Calculated properties

When orthorhombic RbKAu2I4 in I222 is calculated with DFT-HSE06, the computed energy band gap is 3.15 eV.
We ran DFT-HSE06 on tetragonal Rb2HgO2 in I4/mmm and found that its computed energy band gap is 3.52 eV.
We ran DFT-r2SCAN on rhombohedral K2Na(SCN)3 in R3c and found that its computed energy band gap is 4.93 eV.
When tetragonal Tl2PtSiS4 in I4/mcm is calculated with DFT-HSE06, the computed energy band gap is 0.83 eV.
When Rb2Pd3PtO6 in R-3m is calculated with DFT-r2SCAN, the computed energy band gap is 1.27 eV.
When rhombohedral CoGeF6 in R-3 is calculated with r²SCAN+U, the computed energy band gap is 4.11 eV.
When monoclinic Ba2B6O9(OH)4 in P21 is calculated with DFT-HSE06, the computed energy band gap is 7.23 eV.
We ran an optimally tuned hybrid with spin-orbit coupling on Ra3Ga3NbSi2O14 in P321 and found that its computed energy band gap is 6.00 eV.
We ran DFT-HSE06 on Mg6Al6Ge4S19 in Pm and found that its computed energy band gap is 2.59 eV.
When tetragonal BeCdSi2As4 in I-4 is calculated with DFT-HSE06, the computed energy band gap is 1.79 eV.
When fergusonite lutetium niobate in C2/c is calculated with DFT-HSE06, the computed energy band gap is 5.29 eV.
We ran r²SCAN+rVV10 on tetragonal KCu6S2 in I4/mmm and found that its computed energy band gap is 0.00 eV.
We ran DFT-r2SCAN on hexagonal BaAl2 in P6/mmm and found that its computed energy band gap is 0.00 eV.
When Y2BeO4 in Pnma is calculated with DD-r²SCANH with spin-orbit coupling, the computed energy band gap is 7.11 eV.
When tetragonal K2MgH4 in I4/mmm is calculated with HSE06+D3, the computed energy band gap is 4.69 eV.
When BaMg4B5 in P4/mmm is calculated with DFT-r2SCAN, the computed energy band gap is 0.00 eV.